Calculated properties

monoclinic (P21/c) ZrO2 with Ba on 3.12% of the cation sites and compensating vacancies on 1.56% of the O sites, clamped to the polar phase's (001) plane at -2% biaxial strain, in its own lowest orientation, one quasi-random Zr31BaO63 cell
functional: r2SCAN+rVV10
average Bader charge of Ba: 1.53 e
average Bader charge of Zr: 2.67 e
average Bader charge of O: -1.34 e

aqueous half-reaction [Ru(CH3N5)(OH)(H2O)4]²⁺ + e⁻ ⇌ [Ru(CH2N5)(H2O)5]⁺, ligand, in any protonation state: 5-aminotetrazolate
functional: LC-ωPBE-D3(BJ)/SMD//B3LYP-D4 with no outer waters and a literature proton hydration energy
remark: the same calculation in ωB97M-V/SMD missed its lab check; the method's mean absolute error on like measurements is 0.44 V
standard reduction potential on the SHE scale: 0.25 V